Simulation summary

hybrid DFT (HSE06) gives the Zr-In-Zn compound Zr2InZn (P4/mmm, #123) an elastic Debye temperature of 276.6 K. DFT (PBEsol) predicts that Ba4OSe3 (R-3m, #166) has an elastic Debye temperature of 184.4 K. DFT (PBEsol) gives In2LuAlSe6 (indium lutetium aluminum selenide) (R3, #146) an elastic Debye temperature of 235.9 K. hybrid DFT (HSE06) gives VW2CN2 (C2, #5) an elastic Debye temperature of 727.2 K. DFT (PBEsol) predicts that CaCdPH (P63mc) has an elastic Debye temperature of 375.2 K. DFT (LDA) predicts that WS2O (P6/mmm) has an elastic Debye temperature of 430.8 K. hybrid DFT (HSE06) gives Sr2H3Br (P-3m1, #164) an elastic Debye temperature of 301.0 K. DFT (PBEsol) predicts that LaCuO2 (lanthanum copper oxide) (C2/m, #12) has an elastic Debye temperature of 286.4 K. vdW-DF gives RbK2I3 (rubidium potassium iodide) (P-3m1, #164) an elastic Debye temperature of 128.9 K. DFT (PBEsol) gives MoNiGe (molybdenum nickel germanide) (P-6m2, #187) an elastic Debye temperature of 430.1 K. DFT (r2SCAN) gives the Nb-Ag-Au compound NbAg2Au (I4/mmm, #139) an elastic Debye temperature of 242.9 K. DFT (PBEsol) gives the Mg-Au-Zn compound MgAuZn2 (I4/mmm, #139) an elastic Debye temperature of 259.4 K.